Computed values

1. Sn3Te2Se (Cmc21): r2SCAN+rVV10 net magnetization 0.0 μB per atom
2. AlSiAsO5 (C2/m): DFT (r2SCAN) formation energy per atom -2.5 eV per atom
3. NiCr2O7 (I41/a): r2SCAN+U average volume per atom 18 Å³ per atom
4. GaCl2F (Immm): hybrid DFT (HSE06) calculated E_g (direct) 5.22 eV
5. TaCuO3 (R-3): Meep, on r2SCAN+U with the gap of HSE06 WGP ER (λ = 248 nm) 9.4 dB, optical transmission through the wire-grid polarizer (WGP) at 248 nm 51 %
6. DyLuZn2Ga2 (P3m1): DFT (r2SCAN) formation energy per atom -0.7 eV per atom
7. NF3 (P-1), (100) surface plane: r2SCAN+rVV10 γ_surf 0.1 J m-2
8. As2O2S (Pc): hybrid DFT (HSE06) calculated E_gap 3.3 eV
9. GaNi2 (Pnma): DFT (r2SCAN) net magnetization 0.0 μB per atom
10. zinc-blende GaP: hybrid DFT (HSE06) κ_L along the highest-κ_L direction (BTE, HSE06, 300 K) 106.38 W/(m K)
11. AlMg (Pm-3m): DFT (r2SCAN) formation energy per atom 0.1 eV per atom
12. Ta3Sb (Pm-3n), (110) surface: DFT (PBEsol) γ_surf 2.2 J m-2
13. ZrTeSe (P3m1): r2SCAN+D4 daylight transmittance at a film thickness of 10 nm 52 %, energy width of the hyperbolic regime 0.00 eV, CIELAB chroma 26, L* colour parameter 69, redness (a*) 7, yellowness (b*) 25
14. BiPrO3 (R3c): PBEsol, with HSE06's band energies acoustic-mode share of the resistance to electron transport, to the nearest 5 percent 30 %, momentum relaxation time τ_m of electrons 8 fs, best-axis electron mobility from a full-matrix-element calculation 15 cm2/V·s, abs(S) at n_e = 10¹⁸ cm⁻³ (same model) 580 μV/K, electron density-of-states effective mass (HSE06) 3.04 m0, basal-plane electron mobility (tetragonal, trigonal or hexagonal crystal) 10 cm2/V·s
15. Nb6IrAl (Pm-3), (321) surface: DFT (r2SCAN) γ_surf 2.6 J m-2
16. Y4N3S (R-3m): r2SCAN+rVV10 formation energy per atom -2.1 eV per atom
17. Hf2Ac2O5S2 (I4/mmm): hybrid DFT (HSE06) calculated E_g (direct) 3.54 eV, bandgap calculated with spin–orbit coupling (SOC) 3.38 eV
18. SnCu2PbCaTe4 (F222): hybrid DFT (HSE06) calculated E_gap 0.4 eV
19. Mg2HfCN4 (P-3m1): DFT (r2SCAN) (remark: without LO-TO splitting) highest-frequency Γ mode without LO–TO splitting 2224 cm^-1
20. MgAs2Te2Se2 (Pnma): r2SCAN+rVV10 phonon thermal conductivity κ_ph in the direction where it is highest, from the Boltzmann equation with r2SCAN at 300 K 3.43 W/(m K)
21. BiYRa2O6 (Fm-3m), temperature: 300: DFT (r2SCAN) c-axis phonon thermal conductivity κ_ph at T = 300 K (Boltzmann transport equation, r²SCAN meta-GGA) 3.80 W/(m K)
22. Sn7BaS8 (Cm), temperature: 600, bands: hse06, carriers: holes, doping: 19: strained cells' levels (r2SCAN, without spin-orbit coupling) hole deformation potential Ξ_h 3.0 eV
23. Os3RuTi4 (Im-3m), spin-orbit: if heavy: the Boltzmann equation for a metal (on r2SCAN's electron-phonon coupling, with PBEsol's spin-orbit correction) r2SCAN electron-phonon resistivity at 300 K, SOC-corrected where applicable 5.45 μΩ-cm, ρ_ph(300 K) along the best-conducting direction (r2SCAN, SOC-corrected where applicable) 5.45 μΩ-cm, resistivity along the most resistive direction divided by that along the least resistive (r²SCAN, any spin-orbit correction included) 1.00, electron mean free path λ at 300 K (r2SCAN, with any SOC correction) 47.4 nm, Drude transport lifetime τ_tr at T = 300 K 56.2 fs, line resistivity at 8 nm linewidth and 300 K (square cross-section, r2SCAN with any spin-orbit coupling correction) 36.5 μΩ-cm
24. Cu3YCa2O6 (C2/m): DFT (r2SCAN) reflectance difference between polarizations at 633 nm 4 points, average interband ε_2 from 800 to 2500 nm 0.1, volume-normalized absorption cross-section of a small spherical particle in water, averaged over λ = 700–1350 nm 30.3 μm² per μm³, volume-normalized absorption cross-section of a small spherical particle in water, averaged over λ = 400–700 nm 11.8 μm² per μm³
25. SnNaCl3 (R3c), (10-14) surface plane: r2SCAN+rVV10 γ_surf 0.2 J m-2
26. SnP2O7 (P63/m): hybrid DFT (HSE06) calculated E_g (direct) 6.28 eV, volumetric mass density 3.45 g/cc, E_hull (compound itself excluded from the hull) -84 meV atom⁻¹
27. In2K2TeS3 (C2/c): r2SCAN+rVV10 net magnetization 0.0 μB per atom
28. Ni19Li2Si6O32 (C2/m): DFT (r2SCAN) formation energy per atom -1.8 eV per atom
29. TiCu2Te3 (Pmmn), temperature: 300: r2SCAN+rVV10 phonon thermal conductivity κ_ph in the direction where it is highest, from the Boltzmann equation with r2SCAN at 300 K 2.67 W/(m K), isotope-pure κ_ph at T = 300 K, averaged over directions (BTE, r2SCAN) 1.74 W/(m K), four-phonon contribution to the total scattering rate of heat-carrying phonons at 300 K (BTE, r2SCAN) 14.8 %, r2SCAN BTE mean free path Λ_50 at 50% thermal conductivity accumulation at 300 K 18.2 nm, BTE-calculated LTC along the a axis at 300 K using r2SCAN 2.67 W/(m K), BTE-calculated b-direction phonon thermal conductivity κ_ph at 300 K in r2SCAN 1.90 W/(m K)
30. NbO2 (C2/m): DFT (r2SCAN) net magnetization 0.0 μB per atom
31. Bi5Pd2Ge3Sb5O30 (P312), gap: HSE06, wavelength: 193, period: 100, width: 30, height: 200: Meep, on r2SCAN+rVV10 with the gap of HSE06 WGP ER (λ = 193 nm) 51.8 dB, optical transmission through the wire-grid polarizer (WGP) at 193 nm 18 %
32. MoLi2SiN4 (I-4): DFT (r2SCAN) rigidity modulus 63 GPa, Young's modulus of elasticity 154 GPa